DFT results

compound & space group & case & method & remark & optical absorption edge taken at α = 1 μm⁻¹ [eV] \\
\hline
ordered Mg$_{0.125}$Zn$_{0.875}$O & No. 156 & gap: HSE06, wavelength: 532, thickness: 500 & r2SCAN with independent particles and HSE06's gap, where absorption reaches 1 per μm & - & 2.81 \\
In2Ga3As3S3 & Pmm2 & gap: own, wavelength: 589, thickness: 500 & r2SCAN+rVV10 with independent particles and r2SCAN+rVV10's gap, where absorption reaches 1 per μm & 0.31 eV above the gap & 1.57 \\
Sb2O3 & P212121 & - & r2SCAN with independent particles and HSE06's gap, where absorption reaches 1 per μm & by direct transitions alone, 0.45 eV above the indirect gap & 3.64 \\
Au$_{2}$(SeO$_{3}$)$_{2}$(SeO$_{4}$) & No. 36 & - & r2SCAN with independent particles and HSE06's gap, where absorption reaches 1 per μm & by direct transitions alone, 0.59 eV above the indirect gap & 3.32 \\
ZrVO$_{4}$ & No. 13 & gap: HSE06, wavelength: 193, thickness: 500 & r2SCAN with independent particles and HSE06's gap, where absorption reaches 1 per μm & by direct transitions alone, 0.10 eV above the indirect gap & 3.02 \\
BaNd$_{2}$S$_{4}$ & No. 122 & - & r2SCAN with independent particles and HSE06's gap, where absorption reaches 1 per μm & by direct transitions alone, 0.41 eV above the indirect gap & 3.18 \\
MnPtTeO6 & P-31c & gap: HSE06, wavelength: 589, thickness: 200 & r2SCAN+U with independent particles and HSE06's gap, where absorption reaches 1 per μm & by direct transitions alone, 0.05 eV above the indirect gap & 3.53 \\
ordered Mg$_{0.2}$Zn$_{0.8}$Te & No. 156 & gap: HSE06, wavelength: 589, thickness: 500 & r2SCAN with independent particles and HSE06's gap, where absorption reaches 1 per μm & - & 2.28 \\
chalcopyrite MgSiAs$_{2}$ & - & - & r2SCAN with independent particles and HSE06's gap, where absorption reaches 1 per μm & 0.84 eV above the gap & 2.60 \\
Ga$_{2}$S$_{5}$ & No. 12 & - & r2SCAN with independent particles and HSE06's gap, where absorption reaches 1 per μm & by direct transitions alone, 0.69 eV above the indirect gap & 2.77 \\
ZrPtSn & No. 216 & gap: own, wavelength: 2000, thickness: 500 & r2SCAN with independent particles and HSEsol's gap, where absorption reaches 1 per μm & by direct transitions alone, 0.83 eV above the indirect gap & 2.18 \\
Y$_{4}$Ti$_{3}$SnO$_{14}$ & No. 166 & - & r2SCAN with independent particles and HSE06's gap, where absorption reaches 1 per μm & - & 4.79 \\